r2SCAN+U predicts that strontium ferrate(VI) (I4_1/a, no. 88) has a net spin moment of 0.0 Bohr magnetons per atom.
r²SCAN predicts that Rb2FeVO5 (P2_1, no. 4) has an energy above the convex hull of competing phases of 20 meV atom⁻¹.
r²SCAN predicts that PdAu2Bi3 (P6_322, no. 182) has a bulk modulus K of 89 GPa.
r2SCAN+rVV10 gives chromium(III) oxyhydroxide (Pca2_1, no. 29) a ΔH_f of -2.0 eV atom⁻¹. As measured, Cr2O3(H2O) (phase not stated) has a formation enthalpy of -358 kcal/mol (298 K).